{"compound": "HfNiAs", "space_group": "Pnma, orthorhombic", "method": "DFT-r2SCAN", "unsigned quadrupole coupling constant (QCC) of Ni [MHz]": 7.40, "frequency of the uppermost Ni NQR line [MHz]": 3.81, "EFG tensor eigenvalue Vzz for As [×10²¹ V/m²]": 7.97, "EFG asymmetry parameter η at the As site": 0.18, "unsigned quadrupole coupling constant (QCC) of As [MHz]": 59.9, "frequency of the uppermost As NQR line [MHz]": 30.1}
{"compound": "Sc₂Cu₂Ga₃", "space_group": "Cmcm, orthorhombic", "method": "DFT-r2SCAN", "heat of formation [eV atom⁻¹]": -0.48}
{"compound": "Dy₂VO₅", "space_group": "P2₁/c, monoclinic", "method": "r2SCAN+U shifted to the HSE06 gap", "zero-frequency electronic refractive index": 1.97, "ε∞": 3.89, "real part of the complex refractive index at 589 nm": 2.01, "long-wavelength birefringence": 0.133, "birefringence at 589 nm": 0.142, "Abbe number": 31}
{"compound": "Mg₄RhBi", "space_group": "C2/c, monoclinic", "method": "DFT-r2SCAN", "calculated fundamental gap including spin–orbit effects [eV]": 0.00}
{"compound": "Y2MgIr4Ge3", "space_group": "P-4m2", "method": "DFT-r2SCAN", "EFG tensor eigenvalue Vzz for Y [×10²¹ V/m²]": 3.39, "EFG asymmetry parameter η at the Y site": 0.06, "EFG tensor eigenvalue Vzz for Mg [×10²¹ V/m²]": -0.59, "EFG asymmetry parameter η at the Mg site": 0.00, "unsigned quadrupole coupling constant (QCC) of Mg [MHz]": 2.85, "frequency of the uppermost Mg NQR line [MHz]": 0.854}
{"compound": "LaRhO3", "space_group": "Pnma", "method": "DFT-r2SCAN", "distance between the nearest rhodium and oxygen atoms [Å]": 2.05, "distance between the nearest lanthanum and oxygen atoms [Å]": 2.36}
{"compound": "La₄InTe₃", "space_group": "I4/mmm, tetragonal", "method": "r2SCAN+rVV10", "bulk elastic modulus [GPa]": 56}
{"compound": "Sr3Au4Bi2", "space_group": "C2/m", "method": "r2SCAN+rVV10", "CIELAB lightness L*": 78, "color coordinate a*": -6, "colour coordinate b*": 1, "C*ab": 6}